compound; space group; functional; remark; result
Mo2CoNi; I4/mmm; DFT-PBEsol; -; total magnetic moment per atom 0.12 μB per atom
ZrSnSe4; I-4; PET-OMat-S (machine-learned potential); doubtful: it relaxed to a cell whose proportions differ from the given one's by over 8%; atomic volume 34.8 Å³/atom